| Formula | Case | Functional | Remark | Result |
|---|---|---|---|---|
| gaseous SiMe(NMe2)3 | name: tris(dimethylamino)(methyl)silane | B2GP-PLYP-D3(BJ)//ωB97X-D3(BJ) | not checked against measurements | vertical ionization energy 7.66 eV; adiabatic ionization energy 7.13 eV |
| gaseous GeMe(CF3) | name: methyl(trifluoromethyl)germanium | ωB97M-V//ωB97X-D3(BJ) | not checked against measurements | vertical ionization energy 9.37 eV; adiabatic ionization energy 8.87 eV; vertical electron affinity 1.19 eV; adiabatic electron affinity 1.35 eV; anion vertical detachment energy 1.43 eV |
| gaseous SnCl2(NCMe) | name: (acetonitrile)dichlorotin | PBE0-D3(BJ)//ωB97X-D3(BJ) | not checked against measurements | vertical ionization energy 9.40 eV; adiabatic ionization energy 8.38 eV; vertical electron affinity 0.50 eV; adiabatic electron affinity (the anion is in loosely held pieces) 1.54 eV; anion vertical detachment energy (the anion is in loosely held pieces) 2.23 eV |
| gaseous SiF3(OSiH3) | name: trifluoro(siloxy)silane | CCSD(T)//ωB97X-D3(BJ) | not checked against measurements | vertical ionization energy 12.51 eV; adiabatic ionization energy 11.33 eV |
| gaseous Mo(OMe)3 | name: trimethoxomolybdenum | CCSD(T)//ωB97X-D3(BJ) | not checked against measurements | vertical ionization energy 7.61 eV; adiabatic electron affinity 0.48 eV; anion vertical detachment energy 0.56 eV |
| gaseous GeOI | name: iodooxogermanium | PBE0-D3(BJ)//ωB97X-D3(BJ) | not checked against measurements | vertical ionization energy 9.62 eV; adiabatic ionization energy (the cation is rearranged) 8.25 eV; adiabatic electron affinity 3.42 eV |
| gaseous AlH(NCO) | name: hydrido(isocyanato)aluminium | PBE0-D3(BJ)//ωB97X-D3(BJ) | not checked against measurements | vertical ionization energy 8.25 eV; adiabatic ionization energy 7.40 eV; vertical electron affinity 1.11 eV; adiabatic electron affinity 1.53 eV; anion vertical detachment energy 1.89 eV |
| gaseous ZnMe(OAc) | name: (acetato)(methyl)zinc | ωB97M-V//ωB97X-D3(BJ) | not checked against measurements | vertical ionization energy 10.29 eV; adiabatic ionization energy 9.61 eV |
| gaseous Rh(OMe)3 | name: trimethoxorhodium | B2GP-PLYP-D3(BJ)//ωB97X-D3(BJ) | not checked against measurements | vertical ionization energy 8.34 eV; adiabatic ionization energy 7.80 eV; vertical electron affinity 0.53 eV; adiabatic electron affinity 1.65 eV; anion vertical detachment energy 2.63 eV |
| gaseous ZrF(NMe2) | name: (dimethylamido)fluorozirconium | r2SCAN-D4//ωB97X-D3(BJ) | not checked against measurements; a ground state's spin is unsure | vertical ionization energy 6.36 eV; adiabatic ionization energy 6.05 eV; vertical electron affinity 0.49 eV; adiabatic electron affinity 0.56 eV |
| gaseous Rh(PF3) | name: (trifluorophosphine)rhodium | r2SCAN-D4//ωB97X-D3(BJ) | not checked against measurements | vertical ionization energy 8.03 eV; adiabatic ionization energy 7.77 eV; vertical electron affinity 1.19 eV; adiabatic electron affinity 1.49 eV; anion vertical detachment energy 1.75 eV |
| gaseous Sc(OH)2 | name: dihydroxoscandium | B2GP-PLYP-D3(BJ)//ωB97X-D3(BJ) | not checked against measurements | vertical ionization energy 6.13 eV; adiabatic ionization energy 6.04 eV; vertical electron affinity 0.57 eV; adiabatic electron affinity 0.63 eV; anion vertical detachment energy 0.62 eV |
| gaseous RhO(OH) | name: hydroxooxorhodium | r2SCAN-D4//ωB97X-D3(BJ) | not checked against measurements | vertical ionization energy 9.32 eV; adiabatic ionization energy 9.26 eV; vertical electron affinity 1.89 eV; adiabatic electron affinity 2.07 eV |
| gaseous WF6(NMe3) | name: hexafluoro(trimethylamine)tungsten | ωB97M-V//ωB97X-D3(BJ) | not checked against measurements | vertical ionization energy 11.25 eV; adiabatic ionization energy (the cation is in loosely held pieces) 7.98 eV; vertical electron affinity 1.77 eV; adiabatic electron affinity (the anion is in loosely held pieces) 2.90 eV; anion vertical detachment energy (the anion is in loosely held pieces) 3.89 eV |
| gaseous Ni(CO)(N2) | name: carbonyl(dinitrogen)nickel | PBE0-D3(BJ)//ωB97X-D3(BJ) | not checked against measurements; the double hybrid and the other functionals disagree | vertical ionization energy 7.48 eV; adiabatic ionization energy 7.32 eV; vertical electron affinity 0.33 eV; adiabatic electron affinity 0.54 eV; anion vertical detachment energy 0.69 eV |
| gaseous SiH2(NCO) | name: dihydrido(isocyanato)silicon | B2GP-PLYP-D3(BJ)//ωB97X-D3(BJ) | not checked against measurements | vertical ionization energy 8.54 eV; adiabatic ionization energy 7.52 eV; vertical electron affinity 1.13 eV; adiabatic electron affinity 1.78 eV; anion vertical detachment energy 2.45 eV |
| gaseous PI | name: phosphorus monoiodide | ωB97M-V//ωB97X-D3(BJ) | not checked against measurements | vertical ionization energy 8.64 eV; adiabatic ionization energy 8.57 eV; vertical electron affinity 1.36 eV; adiabatic electron affinity 1.48 eV; anion vertical detachment energy 1.53 eV |
| gaseous SeEtF | name: ethylfluoroselenium | r2SCAN-D4//ωB97X-D3(BJ) | not checked against measurements | vertical ionization energy 8.76 eV; adiabatic ionization energy 8.67 eV; adiabatic electron affinity 1.04 eV; anion vertical detachment energy 2.40 eV |
| gaseous RhCp | name: (cyclopentadienyl)rhodium | B2GP-PLYP-D3(BJ)//ωB97X-D3(BJ) | not checked against measurements; spin-contaminated | vertical ionization energy 6.77 eV |
| gaseous SiH(NHMe) | name: hydrido(methylamido)silicon | r2SCAN-D4//ωB97X-D3(BJ) | not checked against measurements | vertical ionization energy 8.41 eV; adiabatic ionization energy 8.01 eV |
| gaseous SiMe(NCO) | name: (isocyanato)(methyl)silicon | PBE0-D3(BJ)//ωB97X-D3(BJ) | not checked against measurements | vertical ionization energy 8.55 eV; adiabatic ionization energy 8.14 eV; vertical electron affinity 0.80 eV; adiabatic electron affinity 0.98 eV; anion vertical detachment energy 1.16 eV |
| gaseous IrO2(OH) | name: hydroxodioxoiridium | ωB97M-V//ωB97X-D3(BJ) | not checked against measurements; the double hybrid and the other functionals disagree | vertical ionization energy 10.77 eV; adiabatic ionization energy 10.35 eV |
| gaseous ZrF2(NMe2) | name: (dimethylamido)difluorozirconium | r2SCAN-D4//ωB97X-D3(BJ) | not checked against measurements | vertical ionization energy 6.79 eV; adiabatic ionization energy 6.67 eV; vertical electron affinity 0.37 eV; adiabatic electron affinity 0.43 eV; anion vertical detachment energy 0.45 eV |
| gaseous TiCl2(OEt) | name: dichloro(ethoxo)titanium | B2GP-PLYP-D3(BJ)//ωB97X-D3(BJ) | not checked against measurements | vertical ionization energy 8.08 eV; adiabatic ionization energy 7.82 eV; vertical electron affinity 0.70 eV; adiabatic electron affinity 1.20 eV; anion vertical detachment energy 1.66 eV |
| gaseous SiMe2(NH2) | name: amidodimethylsilicon | CCSD(T)//ωB97X-D3(BJ) | not checked against measurements | vertical ionization energy 6.80 eV; adiabatic ionization energy 5.70 eV; vertical electron affinity 0.24 eV; adiabatic electron affinity 0.83 eV; anion vertical detachment energy 1.54 eV |
| gaseous GeHBr2 | name: dibromogermyl radical | PBE0-D3(BJ)//ωB97X-D3(BJ) | not checked against measurements | vertical ionization energy 8.89 eV; adiabatic ionization energy 7.96 eV; vertical electron affinity 2.19 eV; adiabatic electron affinity 3.03 eV; anion vertical detachment energy 3.54 eV |
| gaseous GeH2Cl | name: chlorogermyl radical | r2SCAN-D4//ωB97X-D3(BJ) | not checked against measurements | vertical ionization energy 9.03 eV; adiabatic ionization energy 8.11 eV; vertical electron affinity 1.42 eV; adiabatic electron affinity 2.23 eV; anion vertical detachment energy 2.79 eV |
| gaseous ZnEt(OSiMe3) | name: ethyl(trimethylsiloxo)zinc | PBE0-D3(BJ)//ωB97X-D3(BJ) | not checked against measurements | vertical ionization energy 9.14 eV; adiabatic ionization energy 8.55 eV |
| gaseous ZnMe(CH2tBu) | name: methyl(neopentyl)zinc | B2GP-PLYP-D3(BJ)//ωB97X-D3(BJ) | - | vertical ionization energy 8.77 eV |
| gaseous CH2tBu | name: neopentyl radical | B2GP-PLYP-D3(BJ)//ωB97X-D3(BJ) | not checked against measurements | vertical ionization energy 8.14 eV; adiabatic ionization energy (the cation is rearranged) 6.46 eV; anion vertical detachment energy 0.46 eV |
| gaseous Sc(MeCp) | name: (methylcyclopentadienyl)scandium | B2GP-PLYP-D3(BJ)//ωB97X-D3(BJ) | not checked against measurements | vertical ionization energy 5.41 eV; adiabatic ionization energy 5.38 eV; vertical electron affinity 0.51 eV; adiabatic electron affinity 0.61 eV; anion vertical detachment energy 0.60 eV |
| gaseous ReO2F | name: fluorodioxorhenium | CCSD(T)//ωB97X-D3(BJ) | not checked against measurements | vertical ionization energy 10.29 eV; adiabatic ionization energy 10.18 eV; vertical electron affinity 1.72 eV; adiabatic electron affinity 2.12 eV; anion vertical detachment energy 2.43 eV |